Calculated properties

When Cu2Au5CoSc8 (I4/mmm) is calculated with N12 (remark: doubtful: it includes the strain energy of another functional's geometry), the energy of mixing ΔE_mix (reference states: Sc4Au3Cu and Sc4Co3Cu, both in space group P4/mmm) is 17.00 meV atom⁻¹.